First-principles data

With HSE06 hybrid DFT, we obtain for Ca4PtO6 (R-3c, rhombohedral) a computed E_gap of 4.20 eV.